optB88-vdW//r2SCAN+rVV10 run on OH-terminated amorphous HfO₂ (6.7 OH nm⁻²), tetrakis(dimethylamido)hafnium adsorbed on a full inhibitor layer of 1-hexyne (bound by BuCCH + OH* → C6H9* + H2O; 5.0 per nm²), 1.19 nm² surface unit cell (remark: not checked against measurements; one patch of a glass that a learned potential made) finished: molecular adsorption energy (negative if bound) = -1.07 eV